Simulation summary

Crystal	System	Method	Remark	Fundamental frequency in the Morse oscillator model [1/cm]
α-cristobalite SiO2(101) with 4.9 single silanols per nm²	band of the O-H stretch of weakly hydrogen-bonded OH bonded to Si (the higher in wavenumber of 2 such; 2 modes per cell) at the reacting site before the step O-HfCl3* + O → O-HfOCl2* + Cl (earlier: HfCl4 binds at O-H and loses Cl as HCl), 1.6 nm² cell	r2SCAN+rVV10	such values missed their lab check in r2SCAN+rVV10; rough for a hydrogen-bonded group	3589
β-Si3N4(0001) surface terminated with 6.0 NH2 and 6.0 NH per nm²	band of the N-H stretch of hydrogen-bonded NH2 bonded to Hf and Si (the lower in wavenumber of 2 such; one mode per cell) at the reacting site after the step N-HfCl(NH2)2* + NH3 → N-Hf(NH2)3* + HCl (earlier: HfCl4 binds at N-H and loses Cl as HCl, then NH3 replaces the grafted group's Cl with NH2, releasing HCl (twice)), lateral cell size 1.5 nm²	r2SCAN+rVV10	such values missed their lab check in r2SCAN+rVV10; the product may have lower forms; rough for a hydrogen-bonded group	3080